First-principles data

[ωB97X-D3(BJ)] intermediate of the gas-phase ligand exchange Rh(C2H4)2Cp + AlCl3 → Rh(C2H4)2Cl + AlCpCl2, singlet state, old and new bonds both present: aluminum–carbon distance for the bond that the reaction forms = 2.03 Å, Al–C Mayer BO (bond made in the reaction) = 0.94
[ωB97X-D3(BJ)] gaseous AlMe2(StBu)⁻, doublet, anion of: (tert-butanethiolato)dimethylaluminium: distance between the central Al atom and a coordinating C atom = 2.004 Å, distance between the aluminum and sulfur atoms = 2.309 Å, C–Al–C angle = 110 deg, smallest carbon–aluminum–sulfur angle = 102 deg, largest angle subtended at Al by C and S = 112 deg